Computed values

Formula, Space group, Theory, Result
FLaMoO4, #12, r²SCAN, Vzz at the La nucleus -8.84 ×10²¹ V/m²; EFG asymmetry parameter η at the La site 0.03; magnitude of the La quadrupole coupling constant 44.0 MHz; highest ν_NQR(La) 9.43 MHz; Vzz at the Mo nucleus 6.91 ×10²¹ V/m²; EFG asymmetry parameter η at the Mo site 0.41
Co16Si7Ta6 G phase, -, r²SCAN, theoretical electronic band gap Eg with SOC included 0.00 eV
Ba3Zr2TiO9, P-3m1, r²SCAN, hole effective mass in the ab plane 2.0 mₑ; hole effective mass along the c axis 2.1 mₑ
LaAuZnGe2, I-4m2, r²SCAN, unscreened Drude plasma energy 3.77 eV; minimum Drude plasma frequency over polarization directions 3.33 eV; energy of the lowest plasmon mode 13.48 eV; solar absorptivity of the opaque material 43 %; visible transmittance T_vis at a film thickness of 10 nm 22 %; hyperbolic spectral bandwidth Δ(ħω) 0.00 eV